Calculated properties

BaYAlS$_{4}$ in #11 by DFT-HSE06 => calculated smallest valence-to-conduction band separation at the same k-point 2.93 eV, bandgap calculated with spin–orbit coupling (SOC) 2.73 eV
RbSmTe$_{2}$ in #166 by GW (G₀W₀@r2SCAN) (remark: 4f levels left out) => calculated band gap 2.6 eV